{"formula": "NiMo7", "sg": "P4/mmm, no. 123", "xc": "MACE-MPA-0 (machine-learned potential)", "c44 [GPa]": 77.20, "Voigt-Reuss-Hill Poisson ratio ν_VRH": 0.367, "isotropic aggregate VP [km/s]": 6.052, "transverse sound velocity vt of the polycrystalline aggregate [km/s]": 2.772, "Debye temperature from elastic constants [K]": 375.7}
{"formula": "Zr2Co2GeSb", "sg": "I-42d, no. 122", "xc": "MACE-MPA-0 (machine-learned potential)", "c44 [GPa]": 59.92, "Voigt-Reuss-Hill Poisson ratio ν_VRH": 0.304, "isotropic aggregate VP [km/s]": 5.603, "transverse sound velocity vt of the polycrystalline aggregate [km/s]": 2.972, "Debye temperature from elastic constants [K]": 377.9}
{"formula": "SrGa2P2", "sg": "P63/mmc, no. 194", "xc": "DFT-PBEsol", "c44 [GPa]": 46.65, "Voigt-Reuss-Hill Poisson ratio ν_VRH": 0.215, "isotropic aggregate VP [km/s]": 5.402, "transverse sound velocity vt of the polycrystalline aggregate [km/s]": 3.255, "Debye temperature from elastic constants [K]": 383.0}
{"formula": "NbFe4Co", "sg": "F-43m, no. 216", "xc": "DFT-PBEsol", "c44 [GPa]": 132.7, "largest atomic spin magnetic moment [μ_B]": 1.609, "Voigt-Reuss-Hill Poisson ratio ν_VRH": 0.285, "isotropic aggregate VP [km/s]": 6.467, "transverse sound velocity vt of the polycrystalline aggregate [km/s]": 3.544, "Debye temperature from elastic constants [K]": 517.5}